Simulation summary

Sc6Sb2P (P-62m), neutral Sb vacancy, 27-atom cell, from the pure elements; WC (remark: doubtful: it includes the strain energy of another functional's geometry); energy of formation 4.00 eV
AlIn$_5$ (Fmmm, #69), neutral Al$_{In}$ (10-fold site), 24-atom cell, In-rich; PET-OMAD-S (machine-learned potential); energy of formation -0.19 eV
Mg2Si (P4/nmm), neutral Si vacancy, 24-atom cell, Mg-rich; MACE-MPA-0 (machine-learned potential); energy of formation 0.83 eV
As$_3$Ga$_4$P (P3m1, #156), neutral P$_{As}$ (site 2 of 6), 48-atom cell, from the pure elements; PET-OMat-S (machine-learned potential); energy of formation -0.16 eV
As$_3$Sc$_8$SeTe$_3$ (R$\bar{3}$m, #166), neutral V$_{Te}$, 30-atom cell, from the pure elements; r2SCAN+SOC (remark: doubtful: it includes the strain energy of another functional's geometry); energy of formation 3.63 eV
InS$_3$Si, neutral V$_{In}$ in a sheet, 30-atom cell, from the pure elements; PBEsol; energy of formation 1.69 eV
AlMgRh$_2$ (P4/mmm, #123), neutral Mg$_{Al}$, 32-atom cell, from the pure elements; HSE06 (remark: doubtful: it includes the strain energy of another functional's geometry); energy of formation 1.72 eV
MgZnGa4O8 (C2/m), neutral O vacancy (next to 3 Ga and 1 Mg), 28-atom cell, from the pure elements; PBEsol; energy of formation 5.05 eV
Cu$_2$NbZr$_3$ (P4/mmm, #123), neutral V$_{Nb}$, 24-atom cell, from the pure elements; r2SCAN+SOC; energy of formation 1.47 eV
Al$_5$As$_2$P$_3$ (C2, #5), neutral V$_{P}$ (site 1 of 2), 30-atom cell, from the pure elements; SevenNet-0 (machine-learned potential); energy of formation 3.72 eV
AgF$_6$Te (Fm$\bar{3}$m, #225), neutral F$_{i}$, 32-atom cell, from the pure elements; r2SCAN+SOC; energy of formation 0.22 eV
C$_4$Ta$_3$Ti$_5$ (Cm, #8), neutral V$_{C}$ (next to 1 Ta and 5 Ti), 24-atom cell, from the pure elements; HSE06 (remark: doubtful: it includes the strain energy of another functional's geometry); energy of formation 3.06 eV
AuLa$_2$Si$_2$Zn (P$\bar{6}$m2, #187), neutral V$_{Si}$ (next to 3 Zn), 24-atom cell, from the pure elements; HSE06 (remark: doubtful: it includes the strain energy of another functional's geometry); energy of formation 2.50 eV
LaY3As4 (Cmmm), neutral Y-on-La antisite, 32-atom cell, from the pure elements; PBEsol; energy of formation -0.16 eV
CRu$_2$YZn$_2$ (P4/mmm, #123), neutral H$_{i}$, 24-atom cell, from the pure elements; OFR2 (remark: doubtful: it includes the strain energy of another functional's geometry); energy of formation -0.04 eV
Al$_2$CuY (C2/m, #12), neutral V$_{Cu}$ (site 2 of 2), 36-atom cell, from the pure elements; SOGGA (remark: doubtful: it includes the strain energy of another functional's geometry); energy of formation 1.18 eV
NbW$_3$ (Fm$\bar{3}$m, #225), neutral V$_{W}$ (next to 4 Nb and 4 W), 32-atom cell, W-rich; HSE06 (remark: doubtful: it includes the strain energy of another functional's geometry); energy of formation 4.19 eV
C$_2$HfTi$_3$ (P6$_3$/mmc, #194), neutral Ti$_{Hf}$, 48-atom cell, from the pure elements; PBEsol; energy of formation 0.09 eV
Ge$_5$Se$_2$Te$_3$ (Cm, #8), neutral V$_{Ge}$ (site 4 of 5), 30-atom cell, from the pure elements; PBEsol; energy of formation 0.64 eV
In$_5$La$_9$Ru$_4$ (I4/mmm, #139), neutral V$_{In}$ (8-fold site), 36-atom cell, from the pure elements; vdW-DF-C09 (remark: doubtful: it includes the strain energy of another functional's geometry); energy of formation 1.96 eV
Co$_7$Ge$_3$Si$_3$Ti$_4$ (R3m, #160), neutral Ge$_{Co}$ (6-fold site), 34-atom cell, from the pure elements; LAK (remark: doubtful: it includes the strain energy of another functional's geometry); energy of formation 4.61 eV
Sr4Zn3Si (Pmm2), neutral H interstitial, 32-atom cell, from the pure elements; BEEF-vdW (remark: doubtful: it includes the strain energy of another functional's geometry); energy of formation -0.52 eV
OTi$_{12}$Zr$_6$ (R$\bar{3}$m, #166), neutral V$_{Ti}$ (13-fold site), 38-atom cell, from the pure elements; PET-OMAD-S (machine-learned potential); energy of formation 1.94 eV
Sn2Si9C (P3m1), neutral Si interstitial, 36-atom cell, from the pure elements; TM (remark: doubtful: it includes the strain energy of another functional's geometry); energy of formation 1.62 eV